DFT results

| compound | space group | case | method | result |
|---|---|---|---|---|
| SnGa2K2 | I4/mmm | 119Sn Mössbauer spectroscopy | r2SCAN meta-GGA | δ(Sn) relative to CaSnO3 or SnO2 2.24 mm/s; ΔEQ(Sn) -0.19 mm/s; tin electric field gradient (Vzz) 2.31 ×10²¹ V/m²; ηQ(Sn) 0.00 |
| PuScLi2Se4 | P2/m | - | r2SCAN meta-GGA | mean Bader charge on lithium atoms 0.91 e; mean Bader charge on scandium atoms 1.82 e; mean Bader charge on plutonium atoms 1.71 e; mean Bader charge on selenium atoms -1.34 e |
| C12H16Br4CuN2 | P-1 | - | r²SCAN+rVV10 | energy above the hull (EAH) 140 meV per atom; energy of cohesion 4.45 eV per atom; crystallographic density Dx 2.22 g/cc |
| NbMnNi | Amm2 | - | r2SCAN meta-GGA | cell volume per atom 13.6 Å3/atom |